At the PBEsol+U+V (each end's U and V by linear response) level, LiMn2AsO6 in R3 (element: Li) shows a mean voltage for removing all the Li, by PBEsol+U+V of 4.49 V.